Computed values

Na2Pb3PuSe6 in C2/m
functional: r²SCAN+rVV10
selenium 4p occupation number per atom: 4.6
occupied Se 4p band centre relative to the VBM: -1.98 eV